With B2GP-PLYP-D3(BJ)//ωB97X-D3(BJ), we obtain for the gas-phase ion-pair dissociation e⁻ + SbFCl2 → SbCl2⁺ + F⁻ + e⁻ (remark: not checked against measurements) a 0 K thermochemical limit for the reaction of 9.52 eV. With PBE0-D3(BJ)//ωB97X-D3(BJ), we obtain for the gas-phase ion-pair formation e⁻ + n-Si4H10 → SiH3SiH2SiH2⁺ + SiH3⁻ + e⁻ (parent molecule: tetrasilane) (remark: not checked against measurements) a 0 K thermochemical limit for the reaction of 8.65 eV. Calculations on the gas-phase ion-pair dissociation e⁻ + MoO2Cl(OH) → MoO2(OH)⁺ + Cl⁻ + e⁻ with B2GP-PLYP-D3(BJ)//ωB97X-D3(BJ) (remark: not checked against measurements) yield a 0 K thermochemical limit for the reaction of 9.60 eV. Calculations on the dissociative attachment of a free electron to SeOBr2 (gas phase, products SeOBr⁻ and Br) with PBE0-D3(BJ)//ωB97X-D3(BJ) (remark: not checked against measurements; a ground state's spin is unsure) yield a 0 K thermochemical limit for the reaction of -0.44 eV. Calculations on the gas-phase dissociative ionization e⁻ + MoMeCl4 → MoCl4 + CH3⁺ + 2 e⁻ with r²SCAN-D4//ωB97X-D3(BJ) (remark: not checked against measurements) yield a 0 K thermochemical limit for the reaction of 11.11 eV. With PBE0-D3(BJ)//ωB97X-D3(BJ), we obtain for the dissociative attachment of a free electron to MoOCl3 (gas phase, products MoOCl2⁻ and Cl) (remark: not checked against measurements) a 0 K thermochemical limit for the reaction of 1.37 eV. With ωB97M-V//ωB97X-D3(BJ), we obtain for the gas-phase dissociative ionization e⁻ + AlMe(NEtMe) → Al(NEtMe)⁺ + CH3 + 2 e⁻ (remark: not checked against measurements) a 0 K thermochemical limit for the reaction of 9.15 eV. With r²SCAN-D4//ωB97X-D3(BJ), we obtain for the gas-phase dipolar dissociation e⁻ + InH3(CO) → InH3⁻ + CO⁺ + e⁻ (remark: not checked against measurements) a 0 K thermochemical limit for the reaction of 13.44 eV. With r²SCAN-D4//ωB97X-D3(BJ), we obtain for the FeCl2⁺ + O + 2e⁻ channel in electron ionization of gaseous FeOCl2 (remark: not checked against measurements; the double hybrid and the other functionals disagree) a 0 K thermochemical limit for the reaction of 12.85 eV. Calculations on the dissociative attachment process e + PtOCl → O⁻ + PtCl in the gas phase with PBE0-D3(BJ)//ωB97X-D3(BJ) (remark: not checked against measurements; a ground state's spin is unsure) yield a 0 K thermochemical limit for the reaction of 2.58 eV. With r²SCAN-D4//ωB97X-D3(BJ), we obtain for the ionizing electron–molecule collision e + In(AsH3) → AsH3 + In⁺ + 2e in the gas phase (remark: not checked against measurements) a 0 K thermochemical limit for the reaction of 6.03 eV. With r²SCAN-D4//ωB97X-D3(BJ), we obtain for the PH2⁺ + Br + 2e⁻ channel in electron ionization of gaseous PH2Br (remark: not checked against measurements) a 0 K thermochemical limit for the reaction of 12.85 eV. With ωB97M-V//ωB97X-D3(BJ), we obtain for the gas-phase dissociative electron attachment e⁻ + InEtCl → InEt + Cl⁻ (remark: not checked against measurements) a 0 K thermochemical limit for the reaction of -0.68 eV. Calculations on the gas-phase dissociative electron attachment e⁻ + WCpH → WCp⁻ + H with ωB97M-V//ωB97X-D3(BJ) (remark: not checked against measurements; a ground state's spin is unsure) yield a 0 K thermochemical limit for the reaction of 2.83 eV. Calculations on the gas-phase dissociative electron attachment e⁻ + GeCl3(NEtMe) → GeCl3 + NEtMe⁻ with r²SCAN-D4//ωB97X-D3(BJ) (remark: not checked against measurements) yield a 0 K thermochemical limit for the reaction of 2.22 eV. Calculations on the gas-phase dissociative electron attachment e⁻ + InH3(SMe2) → InH2(SMe2) + H⁻ with ωB97M-V//ωB97X-D3(BJ) (remark: not checked against measurements) yield a 0 K thermochemical limit for the reaction of 2.39 eV.